Computed values

B4C3Ti5 in P-3m1 was studied in phonons alone in r2SCAN, at 300 K, where its mean free path of conduction electrons at 300 K with the r2SCAN meta-GGA equals 32.1 nm.